We ran HSE on a neutral Ir-site vacancy (next to 8 Ir and 4 Rh) in tetragonal Ir3Rh2 (space group I4/mmm, #139) (25-atom cell) and found that its DOS near EF (about ±0.4 eV) is 0.797 states/eV per atom. When orthorhombic CaTi3Bi4 (space group Fmmm, #69) is calculated with HSE12, the DOS near EF (about ±0.4 eV) is 0.256 states/eV per atom.